Simulation summary

We ran DD-PBE0 on HSE06 geometries on Ca on Ga's site next to Fe on Ga's site in wurtzite GaN [P63mc] (charge -1, spin 5/2, about Cs symmetry, nucleus: Ga with 4 N at 1.89 to 1.97 Å, 3.29 Å from the atom with the most spin, mean of 2 alike) and found that its nuclear quadrupole coupling constant (NQCC) of gallium-69 is -11.3 MHz and its Voronoi atomic spin population ρ is 0.008 electrons.